Calculated properties

With PBE0-D3(BJ), we obtain for the gas-phase reaction HfMe4 + H2O → HfMe3(OH) + CH4 (remark: a structure keeps a stray imaginary mode) a magnitude of the transition state's imaginary frequency of 925 cm-1, a O-H distance in the transition state (breaking bond) of 1.141 Å, a Hf-C distance in the transition state (breaking bond) of 2.413 Å, a C-H distance in the transition state (forming bond) of 1.498 Å and a Hf-O distance in the transition state (forming bond) of 2.192 Å.